Computed values

When a (010)-oriented monoclinic In3La3Rh2 surface (space group No. 12) (4.8 Å thick film) is calculated with GGA-PBEsol, the specific surface energy is 1.13 J/m^2.
We ran HISS on a (10-11)-oriented rhombohedral Au2CTi2 surface (space group No. 166) (5.2 Å thick film) (remark: doubtful: it includes the strain energy of another functional's geometry) and found that its specific surface energy is 1.68 J/m^2.